Computed values

formula  case  functional  remark  thermochemical threshold energy at 0 K [eV]
dissociative electron capture by gaseous HOCO to give CO2 + H⁻  parent molecule: hydroxyformyl radical  B2GP-PLYP-D3(BJ)//ωB97X-D3(BJ)  not checked against measurements  -0.65
the gas-phase dissociative ionization e⁻ + SiCl(SH) → Si(SH) + Cl⁺ + 2 e⁻  -  ωB97M-V//ωB97X-D3(BJ)  not checked against measurements  17.42
the gas-phase dissociative electron attachment e⁻ + IrFCl2 → IrCl2 + F⁻  -  CCSD(T)//ωB97X-D3(BJ)  not checked against measurements  -0.19
gas-phase dissociative ionization e⁻ + RuMe3 → RuMe2⁺ + CH3 + 2 e⁻  -  B2GP-PLYP-D3(BJ)//ωB97X-D3(BJ)  not checked against measurements  9.77
dissociative electron ionisation of an isolated SeHCl molecule giving neutral SeH, Cl⁺ and 2 outgoing electrons  -  B2GP-PLYP-D3(BJ)//ωB97X-D3(BJ)  not checked against measurements  15.30
gas-phase dissociative ionization e⁻ + GeMe(NH2)2 → GeMe(NH2)⁺ + NH2 + 2 e⁻  -  PBE0-D3(BJ)//ωB97X-D3(BJ)  not checked against measurements  9.98
gas-phase dissociative ionization e⁻ + Al(iBu)2 → Al(iBu) + iBu⁺ (rearranged) + 2 e⁻  -  CCSD(T)//ωB97X-D3(BJ)  not checked against measurements  8.35
GeF(g) + e⁻ → Ge(g) + F⁻(g)  -  CCSD(T)//ωB97X-D3(BJ)  not checked against measurements; an atom's spin-orbit lowering may be too small  1.89
gas-phase ion-pair formation e⁻ + WO2Me2 → W(O)Me2⁺ + O⁻ + e⁻  -  B2GP-PLYP-D3(BJ)//ωB97X-D3(BJ)  not checked against measurements  13.74
gas-phase ion-pair formation e⁻ + CF3CF=CHF → CF3CCHF⁺ (rearranged) + F⁻ + e⁻  parent molecule: (Z)-1,2,3,3,3-pentafluoropropene  CCSD(T)//ωB97X-D3(BJ)  not checked against measurements  9.74
gas-phase DEA pathway of SiCl2(NiPr2) with SiCl2⁻ as the ionic fragment and NiPr2 as the neutral fragment  -  r2SCAN-D4//ωB97X-D3(BJ)  not checked against measurements  0.88
gas-phase DEA pathway of WCl5(NH2) with WCl5⁻ as the ionic fragment and NH2 as the neutral fragment  -  ωB97M-V//ωB97X-D3(BJ)  not checked against measurements; far from the other functionals  -1.48
gas-phase ion-pair formation e⁻ + SiMe2(NHMe) → SiMe2⁻ + NHMe⁺ (rearranged) + e⁻  -  B2GP-PLYP-D3(BJ)//ωB97X-D3(BJ)  not checked against measurements  8.75
the gas-phase dissociative ionization e⁻ + VCl2 → VCl + Cl⁺ + 2 e⁻  -  r2SCAN-D4//ωB97X-D3(BJ)  not checked against measurements  17.78
dissociative electron capture by gaseous GaHI2 to give GaI2 + H⁻  -  r2SCAN-D4//ωB97X-D3(BJ)  not checked against measurements  2.25
gas-phase dissociative ionization e⁻ + AlMe2(OtBu) → AlMe2 + OtBu⁺ (rearranged) + 2 e⁻  -  ωB97M-V//ωB97X-D3(BJ)  not checked against measurements  10.98
dissociative electron capture by gaseous Ta(O)H to give TaH + O⁻  -  CCSD(T)//ωB97X-D3(BJ)  not checked against measurements; includes a large, rough spin-orbit shift; a ground state's spin is unsure  6.60
dissociative electron capture by gaseous SnH3F to give SnH2F + H⁻  -  B2GP-PLYP-D3(BJ)//ωB97X-D3(BJ)  not checked against measurements  2.60
the gas-phase ion-pair formation e⁻ + Co(SiH3)(CO) → Co(CO)⁺ + SiH3⁻ + e⁻  -  r2SCAN-D4//ωB97X-D3(BJ)  not checked against measurements  8.53
gas-phase dissociative ionization e⁻ + MgEt(OH) → MgEt⁺ + OH + 2 e⁻  -  B2GP-PLYP-D3(BJ)//ωB97X-D3(BJ)  not checked against measurements  11.08
EI fragmentation IrBr(CO) + e⁻ → [CO]⁺ + IrBr + 2e⁻ (gas phase)  -  B2GP-PLYP-D3(BJ)//ωB97X-D3(BJ)  not checked against measurements  16.69
gas-phase DEA pathway of SiH3(OCH2CF3) with SiH3⁻ as the ionic fragment and OCH2CF3 as the neutral fragment  -  ωB97M-V//ωB97X-D3(BJ)  not checked against measurements  3.31
dissociative electron ionisation of an isolated PFBr molecule giving neutral PF, Br⁺ and 2 outgoing electrons  -  B2GP-PLYP-D3(BJ)//ωB97X-D3(BJ)  not checked against measurements  14.45
gas-phase dissociative ionization e⁻ + InH(OMe)2 → InH(OMe)⁺ + OCH3 + 2 e⁻  -  ωB97M-V//ωB97X-D3(BJ)  not checked against measurements  10.06